DFT results

HSE06 predicts that WTiBa3O8 in R3m has a calculated smallest direct gap of 4.98 eV.
HSE06 predicts that TaTiAlO6 in Cm has a calculated smallest direct gap of 4.23 eV.